amorphous InGaZnO4 of low density (4.75 g/cm³), Zn atom (bonded to 4 O; 3.92 Å from the defect) at an O vacancy (charge +2; the missing O was bonded to 1 In and 3 Zn; nearest metals In at 2.0 Å, Zn at 2.0 Å, Zn at 2.3 Å, Zn at 3.1 Å and Zn at 3.2 Å) by LAK on r²SCAN geometries (remark: such values missed their lab check; a learned potential made the glass) => ⁶⁷Zn quadrupole coupling C_Q (eQV_zz/h) 39.6 MHz